Computed values

[AM05] NaTl (Fd-3m), (001) surface, 7.5 Å film (remark: doubtful): density of states within about 0.2 eV of the Fermi energy = 0.580 states/eV per atom
[DFT-PBEsol] AlNaKCsH6 (F-43m): static dielectric constant = 9.3
[HSE06@PBE] HfO2, (100) film, about 9 Å thick, with Sn for the outermost Hf: calculated minimum direct band gap = 2.205 eV
[DFT (LDA)] marcasite-type OsP2 (Pnnm), (010) surface, 11.8 Å film (remark: doubtful: it includes the strain energy of another functional's geometry): surface energy = 2.28 J/m^2
[hybrid DFT (HSE06)] PtS2 (P-3m1), sheet, 2 layers: electron affinity = 4.59 eV
[DFT-PBE] Ni, neutral Ni vacancy (V_Ni), 27-atom cell (remark: doubtful: the k-mesh, or the interpolation on it, may be too coarse): total spin moment per cell = 16.95 μ_B
[hybrid DFT (HSE06)] Al6As2PSb3 (P31m), neutral P-on-Al antisite defect (P_Al) (next to 1 As and 3 Sb), 36-atom cell: maximum local spin moment = 0.020 μ_B
[PBE0] B-type Sc2O3, neutral O-site vacancy (V_O) (site 1 of 5), 45-atom cell: calculated largest gap near EF = 3.290 eV, calculated HOMO-LUMO energy gap ΔEHL = 2.432 eV; vs measured: undoped Sc2O3 (cubic, Ia-3): band gap = 6.0 eV
[DFT-PBE] AlP, sheet: VBM depth below vacuum = 5.35 eV
[PBE+D3(BJ)] W2S3Te (P3m1), neutral Cu at an interstitial site (Cu_i), 24-atom cell, from the pure elements: formation energy E_f = 2.11 eV
[PBEsol+D3(BJ)] (11-20) AlBAs2 surface (R3m), 5.6 Å film: work function Φ = 4.90 eV
[r2SCAN+rVV10] Heusler FeCo2Si, Ni atom occupying a Fe lattice site (Ni_Fe), 1 in 8 (remark: doubtful: it includes the strain energy of another functional's geometry): energy of substitution = 0.64 eV
[DFT-PBE] (100) rutile TiO2 surface, 9.2 Å film (remark: doubtful: it includes the strain energy of another functional's geometry): surface energy = 0.59 J/m^2; vs measured: TiO2 (rutile, P42/mnm): mean surface energy = 2.2 J/m² (anhydrous surface)
[SevenNet-l3i5 (machine-learned potential)] TiTa2HfO8 (Cmm2): V/N = 12.0 Å³/atom
[r2SCAN+rVV10] WMoTe4 (Cm), sheet, 1 layer: cleavage energy = 0.35 J/m^2
[DFT (r2SCAN)] stishovite (SiO2) (P42/mnm), (100) surface, 8.5 Å film: VBM depth below vacuum = 9.07 eV; vs measured: SiO2 (amorphous): ionisation energy = 9.4 eV